Compound  Symmetry  System  Functional  Calculated band gap [eV]
Ra2LaSbO6  R-3  +0.75% uniaxial strain along [11-20]  OFR2  4.03